## Pb6S5Se (space group P-3m1, no. 164)
DFT-PBEsol results
remark: doubtful: the gap is so narrow that the bands may be inverted
directionally averaged hole effective mass (harmonic mean): 0.095 m_0

## In4TeSeS2 (space group Pm, no. 6), nanosheet, 1L
r2SCAN+D4 results
directionally averaged hole effective mass (harmonic mean): 0.281 m_0